Simulation summary

compound & space group & case & theory & remark & result \\
\hline
wurtzite GaN & P63mc & Ca on Ga's site next to Zn on Ga's site, charge -1, spin 1/2, about Cs symmetry, nucleus: N with 2 Ga at 1.92 Å, 1 Zn at 2.03 Å and 1 Ca at 2.23 Å, with the most spin & r2SCAN on HSE06 geometries & in a test radical the isotropic part was over 25% off the all-electron value & isotropic hyperfine parameter A$_{iso}$ of ¹⁴N 47.1 MHz; nitrogen-14 anisotropic hyperfine parameter (A∥ − a)/2 32.6 MHz \\
aluminum nitride & - & ($\mathrm{Si_{Al}}$ + $\mathrm{V_{N}}$) complex, charge +1, spin 1/2, about Cs symmetry, nucleus: N with 1 Si at 1.79 Å and 3 Al at 1.92 to 1.95 Å, 1.79 Å from the atom with the most spin, mean of 2 alike & DD-PBE0 on HSE06 geometries & - & isotropic hyperfine parameter A$_{iso}$ of ¹⁴N 13.8 MHz; nitrogen-14 anisotropic hyperfine parameter (A∥ − a)/2 2.12 MHz; C$_{Q}$(¹⁴N) 1.04 MHz; local spin population from Voronoi analysis 0.041 electrons \\
boron nitride & F-43m & ($\mathrm{V_{B}}$ + $\mathrm{H_{i}}$) complex, charge -1, spin 1/2, about Cs symmetry, nucleus: N with 4 B at 1.56 to 1.58 Å, 2.43 Å from the atom with the most spin, mean of 2 alike & r2SCAN on HSE06 geometries & in a test radical the isotropic part was over 25% off the all-electron value & isotropic hyperfine parameter A$_{iso}$ of ¹⁴N 8.38 MHz; nitrogen-14 anisotropic hyperfine parameter (A∥ − a)/2 2.85 MHz \\